Simulation summary

Meep, on r²SCAN gives Nd5Pb2Sn2 [Cmce] a dense-line contrast of the mask of 92.4 % and a best focus (BF) difference between two pitches on the photomask of 14.6 nm. HSE06+D3 gives tin ditelluride [P-3m1] a calculated band gap of 0.00 eV.